Computed values

rev-vdW-DF2 run on α-cristobalite SiO2(101) with 4.9 single silanols per nm², band of the rock of CH3 bonded to C (the 2nd highest in wavenumber of 5 such; 2 modes per cell) at the reacting site after the step O-HfCl3* + tBuOH → O-HfCl2(OtBu)* + HCl (earlier: HfCl4 binds at O-H and loses Cl as HCl), 1.6 nm² cell (remark: such values missed their lab check in r2SCAN+rVV10; the product may have lower forms) finished: harmonic wavenumber (intensity-weighted mean) = 1016 cm-1
DFT-PBEsol run on β-Si3N4(0001) with 6.0 NH2 and 6.0 NH per nm², band of the symmetric N-H stretch of weakly hydrogen-bonded NH2 bonded to Si (7 modes per cell) at the reacting site before the step N-H* + HfI4 → N-HfI3* + HI, 1.5 nm² cell (remark: such values missed their lab check in r2SCAN+rVV10) finished: harmonic wavenumber (intensity-weighted mean) = 3368 cm-1